{"compound": "AuAg3", "system": "thin film exposing the (111) face, roughly 9 Å in thickness, outermost Au sites occupied by Sn", "method": "DFT (PBE)", "theoretical VBM–CBM gap [eV]": 0.0}
{"compound": "(11-20) InScN2 surface", "space_group": "R-3m, no. 166", "system": "14.8-Å-thick slab", "method": "HSE06 hybrid DFT", "theoretical VBM–CBM gap [eV]": 1.5}